Computed values

crystal & symmetry & theory & net magnetization [T] & spin polarization of the density of states at the Fermi level [%] \\
\hline
ScTaCo4 & F-43m & r2SCAN meta-GGA & 0.63 & 1 \\